First-principles data

[r2SCAN] CoRhSrO6 (space group P312, trigonal), neutral Sr self-interstitial (Sr_{i}), simulation box of 27 atoms: maximum displacement of a host atom from its unrelaxed position = 0.418 Å
[PBEsol+U] CdZn3O8 (space group R-3, rhombohedral) (remark: doubtful: it includes the strain energy of another functional's geometry): mixing energy relative to ZnO2 and CdO2 in the Pa-3 structure = 20.61 meV atom⁻¹
[r2SCAN] ZnCdGe2O6 (space group C2/c, monoclinic): CBM effective mass = 0.30 m0
[r2SCAN50] CaZrF6 (space group Cmme), neutral Ca vacancy, 32-atom cell (remark: doubtful): computed widest DOS gap near the Fermi level E_F = 6.429 eV
[HSE06] CuSrO2, (100) surface slab, around 9 angstroms thick, outermost copper swapped out for nickel: mean density of states in a window of roughly ±0.2 eV centred on E_F = 0.140 states/eV per atom, spin polarisation near the Fermi level = 0.62 %, maximum atom-resolved spin moment = 0.720 μB
[HISS] chalcopyrite zinc tin arsenide: computed widest DOS gap near the Fermi level E_F = 1.015 eV, computed E_LUMO − E_HOMO = 1.015 eV [experiment: band gap = 0.7 eV]
[HSE06] Co3Mo4 (space group P6/mmm, hexagonal): bulk modulus B = 295 GPa
[HSE06] Ca5Sb3 (space group P6_3/mcm, hexagonal), Pb-for-Sb substitution (PbSb), on 1 of 12 sublattice sites: energy of substitution = 1.2 eV
[r2SCAN] Sc2Ru3Al (space group Cmmm): average volume per atom = 15 Å³ per atom
[PBEsol] CaCu4Zn4, (101) film, about 11 Å thick (on the ordered crystal's own axes), with Au for the outermost Cu: average nearest-neighbour interatomic distance = 2.469 Å, distance between the outermost atomic planes = 10.29 Å, nearest-neighbour separation between a substitutional atom and the host film = 2.503 Å
[r2SCAN] AlInPAs (space group I2_12_12_1, orthorhombic), Se-for-As substitution (SeAs), on 1 of 10 sublattice sites: cell length a = 5.800 Å, unit-cell edge length b = 5.804 Å, cell parameter along the c axis = 11.53 Å, mean distance between the dopant and its 4 nearest neighbours = 2.637 Å, relative change in mean atomic volume = 0.540 %
[r2SCAN] Al5P2AsSb2 (space group Imm2, orthorhombic): hole effective mass m_h* harmonically averaged over directions = 0.322 m0